Computed values

compound; symmetry; method; remark; formation energy from the elements [eV per atom]
Be2 Mg1 N2; P-3m1; LDA; doubtful: it includes the strain energy of another functional's geometry; -1.4